Relaxed structures from a DFT study of Hf(NMe2)4 adsorbed on fluorinated rutile SnO2(110), with 4.7 terminal F and 4.7 bridging F per nm²

They can include metastable forms and reference structures, such as a clean host or a free molecule. Learned potentials proposed many of the starting structures, and made any amorphous part.

A slab (C8F24H24HfN4O84Sn48, net moment 2 μB), relaxed in r2SCAN+rVV10 with the first 78 atoms held:
193
Lattice="11.7086 0 0 4.0184 10.9974 0 0 0 38" pbc="T T F"
F 2.622 1.834 5.001
F 5.241 3.667 5.001
F 7.865 5.499 5.001
F 10.487 7.33 5.001
F 13.108 9.16 5.001
F 4.019 10.996 5
F 7.162 0.92 5.77
F 9.783 2.751 5.77
F 12.404 4.586 5.769
F 3.317 6.419 5.77
F 5.939 8.251 5.77
F 8.559 10.085 5.769
Sn 11.705 0.003 6.897
Sn 2.618 1.837 6.897
Sn 5.239 3.67 6.898
Sn 7.86 5.502 6.898
Sn 10.481 7.336 6.897
Sn 13.102 9.168 6.897
O 9.626 0.186 7.003
O 4.697 1.655 7.011
O 12.247 2.019 7.004
O 7.318 3.487 7.01
O 3.159 3.853 7.006
O 9.939 5.321 7.011
O 5.781 5.686 7.006
O 12.559 7.154 7.012
O 8.402 7.519 7.005
O 3.473 8.987 7.01
O 11.023 9.352 7.005
O 6.094 10.82 7.011
Sn 5.851 0.004 7.1
Sn 8.472 1.837 7.101
Sn 11.093 3.67 7.098
Sn 13.714 5.503 7.1
Sn 4.627 7.336 7.1
Sn 7.248 9.169 7.099
O 7.161 0.921 8.353
O 9.782 2.755 8.352
O 12.402 4.587 8.352
O 3.316 6.42 8.352
O 5.937 8.254 8.352
O 8.558 10.087 8.352
O 11.704 0.006 8.982
O 2.617 1.838 8.983
O 5.239 3.671 8.984
O 7.86 5.503 8.984
O 10.481 7.336 8.983
O 13.102 9.17 8.983
Sn 1.308 0.92 10.277
Sn 3.929 2.753 10.277
Sn 6.55 4.586 10.278
Sn 9.171 6.419 10.278
Sn 11.792 8.252 10.277
Sn 14.413 10.085 10.277
O 9.217 0.771 10.363
Sn 7.162 0.921 10.416
O 5.106 1.071 10.364
O 11.839 2.604 10.364
Sn 9.783 2.753 10.415
O 7.727 2.903 10.363
O 2.751 4.437 10.364
Sn 12.404 4.586 10.414
O 10.348 4.736 10.364
O 5.373 6.27 10.362
Sn 3.317 6.42 10.415
O 12.969 6.569 10.362
O 7.994 8.103 10.363
Sn 5.938 8.252 10.415
O 3.882 8.402 10.363
O 10.614 9.936 10.362
Sn 8.559 10.085 10.415
O 6.503 10.235 10.362
O 11.706 0.004 11.594
O 2.618 1.837 11.595
O 5.239 3.671 11.595
O 7.86 5.504 11.595
O 10.482 7.336 11.595
O 13.102 9.169 11.594
O 7.151 0.915 12.456
O 9.794 2.76 12.456
O 12.416 4.594 12.471
O 3.318 6.42 12.477
O 5.936 8.252 12.477
O 8.546 10.078 12.471
Sn 11.706 0.004 13.624
Sn 2.618 1.838 13.628
Sn 5.238 3.671 13.626
Sn 7.862 5.506 13.628
Sn 10.481 7.336 13.635
Sn 13.1 9.166 13.627
O 9.647 0.155 13.723
O 4.674 1.686 13.73
Sn 8.473 1.838 13.725
O 12.271 1.989 13.73
O 7.297 3.52 13.724
O 3.183 3.818 13.739
O 9.919 5.354 13.727
O 5.808 5.651 13.748
O 12.536 7.186 13.742
O 8.427 7.486 13.743
O 3.446 9.021 13.747
O 11.043 9.318 13.727
O 6.071 10.854 13.739
Sn 11.107 3.68 13.761
Sn 13.719 5.505 13.797
Sn 4.627 7.336 13.791
Sn 7.244 9.167 13.797
Sn 9.856 10.992 13.76
O 7.17 0.921 15.064
O 9.774 2.754 15.066
O 12.395 4.578 15.128
O 3.316 6.417 15.124
O 5.938 8.254 15.124
O 8.568 10.094 15.127
O 11.696 0.023 15.723
O 2.619 1.838 15.734
O 5.248 3.651 15.726
O 7.887 5.488 15.733
O 10.481 7.335 15.746
O 13.074 9.183 15.731
Sn 6.546 4.599 16.942
Sn 14.417 10.072 16.938
Sn 1.309 0.918 16.963
Sn 3.927 2.757 16.966
Sn 9.168 6.429 16.988
Sn 11.794 8.243 16.987
Sn 7.171 0.909 17.086
Sn 9.773 2.764 17.089
O 5.401 6.243 17.138
O 3.853 8.428 17.135
O 6.486 10.273 17.148
O 9.246 0.755 17.169
O 5.123 1.12 17.2
O 11.822 2.555 17.2
O 7.699 2.918 17.175
O 2.768 4.399 17.152
Sn 12.405 4.582 17.206
O 10.309 4.748 17.192
Sn 3.32 6.414 17.201
O 12.946 6.592 17.176
O 8.016 8.08 17.175
Sn 5.933 8.258 17.201
O 10.652 9.922 17.189
Sn 8.557 10.09 17.204
F 2.618 1.836 18.348
F 5.247 3.685 18.332
F 7.856 5.477 18.349
F 13.106 9.196 18.347
F 15.716 10.986 18.326
F 10.481 7.336 18.362
F 12.347 4.492 19.145
F 3.352 6.388 19.131
F 5.898 8.29 19.13
F 8.61 10.18 19.142
F 7.404 0.916 19.174
F 9.547 2.734 19.182
H 5.231 1.521 20.276
H 11.736 2.129 20.269
H 15.233 9.715 20.348
H 5.796 4.922 20.368
H 0.802 0.559 20.644
H 4.477 3.095 20.67
H 10.306 10.534 20.73
N 10.409 0.596 20.812
Hf 8.488 1.803 20.763
N 6.579 3.033 20.824
H 10.662 4.088 20.781
C 11.698 1.241 20.904
C 5.283 2.402 20.918
H 7.513 4.906 20.87
H 13.518 9.708 20.86
C 6.536 4.456 21.028
C 14.49 10.17 21.013
C 10.727 10.393 21.723
C 10.25 4.197 21.782
H 11.145 9.378 21.774
H 11.847 1.578 21.939
H 9.827 5.208 21.868
N 7.726 0.387 22.037
H 5.137 2.057 21.951
H 14.831 9.96 22.038
N 9.24 3.191 22.076
H 6.205 4.668 22.056
H 11.079 4.136 22.501
H 9.905 10.437 22.451
C 8.312 0.11 23.335
C 8.652 3.431 23.379
H 12.696 10.072 23.384
H 9.15 0.776 23.545
H 8.277 4.462 23.453
H 7.819 2.753 23.571
H 7.571 0.226 24.139
H 9.393 3.302 24.18

A slab (C8F24H24HfN4O84Sn48, net moment 2 μB), relaxed in r2SCAN+rVV10 with the first 78 atoms held:
193
Lattice="11.7086 0 0 4.0184 10.9974 0 0 0 38" pbc="T T F"
F 2.622 1.834 5.001
F 5.241 3.667 5.001
F 7.865 5.499 5.001
F 10.487 7.33 5.001
F 13.108 9.16 5.001
F 4.019 10.996 5
F 7.162 0.92 5.77
F 9.783 2.751 5.77
F 12.404 4.586 5.769
F 3.317 6.419 5.77
F 5.939 8.251 5.77
F 8.559 10.085 5.769
Sn 11.705 0.003 6.897
Sn 2.618 1.837 6.897
Sn 5.239 3.67 6.898
Sn 7.86 5.502 6.898
Sn 10.481 7.336 6.897
Sn 13.102 9.168 6.897
O 9.626 0.186 7.003
O 4.697 1.655 7.011
O 12.247 2.019 7.004
O 7.318 3.487 7.01
O 3.159 3.853 7.006
O 9.939 5.321 7.011
O 5.781 5.686 7.006
O 12.559 7.154 7.012
O 8.402 7.519 7.005
O 3.473 8.987 7.01
O 11.023 9.352 7.005
O 6.094 10.82 7.011
Sn 5.851 0.004 7.1
Sn 8.472 1.837 7.101
Sn 11.093 3.67 7.098
Sn 13.714 5.503 7.1
Sn 4.627 7.336 7.1
Sn 7.248 9.169 7.099
O 7.161 0.921 8.353
O 9.782 2.755 8.352
O 12.402 4.587 8.352
O 3.316 6.42 8.352
O 5.937 8.254 8.352
O 8.558 10.087 8.352
O 11.704 0.006 8.982
O 2.617 1.838 8.983
O 5.239 3.671 8.984
O 7.86 5.503 8.984
O 10.481 7.336 8.983
O 13.102 9.17 8.983
Sn 1.308 0.92 10.277
Sn 3.929 2.753 10.277
Sn 6.55 4.586 10.278
Sn 9.171 6.419 10.278
Sn 11.792 8.252 10.277
Sn 14.413 10.085 10.277
O 9.217 0.771 10.363
Sn 7.162 0.921 10.416
O 5.106 1.071 10.364
O 11.839 2.604 10.364
Sn 9.783 2.753 10.415
O 7.727 2.903 10.363
O 2.751 4.437 10.364
Sn 12.404 4.586 10.414
O 10.348 4.736 10.364
O 5.373 6.27 10.362
Sn 3.317 6.42 10.415
O 12.969 6.569 10.362
O 7.994 8.103 10.363
Sn 5.938 8.252 10.415
O 3.882 8.402 10.363
O 10.614 9.936 10.362
Sn 8.559 10.085 10.415
O 6.503 10.235 10.362
O 11.706 0.004 11.594
O 2.618 1.837 11.595
O 5.239 3.671 11.595
O 7.86 5.504 11.595
O 10.482 7.336 11.595
O 13.102 9.169 11.594
O 7.172 0.929 12.456
O 9.795 2.762 12.472
O 12.405 4.588 12.478
O 3.317 6.419 12.478
O 5.927 8.243 12.472
O 8.549 10.077 12.455
Sn 11.706 0.004 13.634
Sn 2.615 1.836 13.627
Sn 5.239 3.672 13.625
Sn 7.861 5.503 13.628
Sn 10.482 7.334 13.625
Sn 13.107 9.17 13.626
Sn 5.852 0.004 13.723
O 9.652 0.157 13.727
O 4.675 1.685 13.724
O 12.27 1.985 13.743
O 7.298 3.52 13.73
O 3.184 3.815 13.748
O 9.915 5.354 13.738
O 5.807 5.652 13.739
O 12.538 7.191 13.747
O 8.424 7.486 13.731
O 3.452 9.02 13.742
O 11.047 9.32 13.724
O 6.07 10.849 13.727
Sn 8.487 1.847 13.761
Sn 11.097 3.673 13.798
Sn 13.715 5.503 13.791
Sn 4.625 7.332 13.799
Sn 7.235 9.159 13.761
O 7.161 0.913 15.062
O 9.773 2.748 15.13
O 12.402 4.587 15.125
O 3.32 6.418 15.125
O 5.949 8.258 15.13
O 8.561 10.093 15.061
O 11.707 0.004 15.747
O 2.621 1.808 15.732
O 5.254 3.658 15.724
O 7.861 5.502 15.735
O 10.469 7.346 15.724
O 13.103 9.197 15.731
Sn 3.918 2.762 16.938
Sn 11.805 8.243 16.937
Sn 1.301 0.926 16.987
Sn 6.549 4.588 16.965
Sn 9.174 6.416 16.965
Sn 14.422 10.078 16.986
Sn 7.169 0.906 17.083
O 2.767 4.4 17.137
O 12.956 6.604 17.138
Sn 8.555 10.098 17.083
O 9.217 0.728 17.191
O 5.102 1.103 17.156
O 11.855 2.574 17.177
Sn 9.78 2.755 17.211
O 7.675 2.903 17.202
Sn 12.401 4.592 17.202
O 10.318 4.763 17.155
O 5.405 6.241 17.154
Sn 3.322 6.412 17.202
O 8.048 8.102 17.201
Sn 5.943 8.25 17.211
O 3.869 8.431 17.177
O 10.622 9.901 17.153
O 6.507 10.277 17.193
F 5.218 3.664 18.329
F 7.861 5.502 18.349
F 10.505 7.341 18.328
F 11.707 0.003 18.364
F 2.65 1.828 18.353
F 13.073 9.177 18.352
F 9.683 2.722 19.148
F 12.386 4.634 19.132
F 3.337 6.371 19.132
F 6.041 8.281 19.148
F 7.054 0.68 19.16
F 8.677 10.32 19.16
H 7.288 2.831 20.336
H 8.449 8.163 20.337
H 3.884 3.66 20.432
H 11.855 7.344 20.422
H 6.093 4.155 20.541
H 9.647 6.842 20.545
H 8.942 0.106 20.555
H 6.789 10.903 20.551
Hf 5.857 0 20.779
N 5.343 2.21 20.836
N 10.394 8.789 20.835
C 6.418 3.175 20.897
C 9.321 7.822 20.899
H 3.253 2.075 20.952
H 12.484 8.927 20.951
C 4.053 2.797 21.087
C 11.686 8.203 21.082
C 8.831 0.457 21.581
H 9.228 1.48 21.61
H 6.499 9.525 21.598
C 6.898 10.547 21.575
H 6.723 3.29 21.947
H 9.015 7.709 21.949
N 7.44 0.432 22.004
N 8.289 10.567 22
H 4.02 3.18 22.118
H 11.72 7.814 22.11
H 2.257 0.171 22.233
H 13.473 10.831 22.237
C 7.303 0.925 23.358
C 8.424 10.071 23.352
H 7.803 1.897 23.466
H 7.921 9.099 23.458
H 6.254 1.056 23.631
H 9.472 9.934 23.626
H 7.766 0.245 24.088
H 7.962 10.749 24.084
